DFT results

We ran PBEsol on Cu4Pt5Ir (P4/mmm) (remark: without LO-TO splitting) and found that its maximum zone-center phonon frequency (no LO-TO splitting) is 238 1/cm.
We ran r2SCAN on BiTiO3 (Pm-3m) (remark: without LO-TO splitting) and found that its maximum zone-center phonon frequency (no LO-TO splitting) is 534 1/cm.
We ran HSE06 on Pt3GdGe (P4mm) (remark: without LO-TO splitting) and found that its maximum zone-center phonon frequency (no LO-TO splitting) is 300 1/cm.
When Ga3InN3As (R3m) is calculated with PET-OMAD-S (machine-learned potential) (remark: without LO-TO splitting), the maximum zone-center phonon frequency (no LO-TO splitting) is 665 1/cm.
When Ga3SbAs4 (P3m1) is calculated with GFN1-xTB (tight binding) (remark: without LO-TO splitting), the maximum zone-center phonon frequency (no LO-TO splitting) is 241 1/cm.
When YFeC2 (Amm2) is calculated with r2SCAN (remark: doubtful; without LO-TO splitting), the maximum zone-center phonon frequency (no LO-TO splitting) is 1222 1/cm.
When Al6CuCo (P-6m2) is calculated with PET-OMat-S (machine-learned potential) (remark: without LO-TO splitting), the maximum zone-center phonon frequency (no LO-TO splitting) is 370 1/cm.
We ran MACE-MPA-0 (machine-learned potential) on PdAuSb2 (P-3m1) (remark: without LO-TO splitting) and found that its maximum zone-center phonon frequency (no LO-TO splitting) is 150 1/cm.
We ran HSE03 on Sc2GaAl3 (R-3m) (remark: without LO-TO splitting) and found that its maximum zone-center phonon frequency (no LO-TO splitting) is 451 1/cm.
When FrKGaAgCl6 (F-43m) is calculated with PBEsol (remark: without LO-TO splitting), the maximum zone-center phonon frequency (no LO-TO splitting) is 281 1/cm.
When Bi2Ag (P-3m1) is calculated with vdW-DF2 (remark: without LO-TO splitting), the maximum zone-center phonon frequency (no LO-TO splitting) is 87 1/cm.
When IrPtNiGa (P4/nmm) is calculated with PBEsol (remark: without LO-TO splitting), the maximum zone-center phonon frequency (no LO-TO splitting) is 248 1/cm.
When ZrScP2 (R-3m) is calculated with PBEsol (remark: without LO-TO splitting), the maximum zone-center phonon frequency (no LO-TO splitting) is 354 1/cm.
We ran r2SCAN on CuFe2Ca2 (Immm) (remark: not the ground state; without LO-TO splitting) and found that its maximum zone-center phonon frequency (no LO-TO splitting) is 256 1/cm.
When carbon tetrabromide phase II (under 8 GPa) is calculated with HSE06+D3(BJ) (remark: without LO-TO splitting), the maximum zone-center phonon frequency (no LO-TO splitting) is 728 1/cm.
We ran SevenNet-0 (machine-learned potential) on Hf3Mn2Pd (P4/mmm) (remark: without LO-TO splitting) and found that its maximum zone-center phonon frequency (no LO-TO splitting) is 188 1/cm.